ZrSiO₄ (I-4m2)
functional: HSE06+BSE
binding energy of the first direct exciton: 1.605 eV
first bright exciton energy EX: 4.964 eV
refractive index n at 589 nm with electron-hole interaction: 1.618
lab value: ZrSiO4 (zircon, I41/amd): refractive index = 1.923 (white light)

TeO2 (C2), -1.5% biaxial strain in the (100) plane
functional: HSE06+BSE
binding energy of the first direct exciton: 0.436 eV
first bright exciton energy EX: 3.961 eV
refractive index n at 589 nm with electron-hole interaction: 2.402
lab value: unstrained TeO2 (P41212): refractive index = 2.26 (at 633 nm)

CaO, ε_[110] = -0.8%, uniaxial
functional: HSE06+BSE
binding energy of the first direct exciton: 0.471 eV
first bright exciton energy EX: 5.182 eV
refractive index n at 589 nm with electron-hole interaction: 2.018
lab value: unstrained CaO (cubic, Fm-3m): refractive index = 1.838 (at 589 nm, 298 K)

NbY₂KO₆ (R3)
functional: HSE06+BSE
binding energy of the first direct exciton: 1.365 eV
first bright exciton energy EX: 4.341 eV
refractive index n at 589 nm with electron-hole interaction: 2.086